First-principles data

| Formula | Symmetry | Functional | Volume [A^3/atom] |
|---|---|---|---|
| SrPtNi | Imma | PBEsol | 17.8 |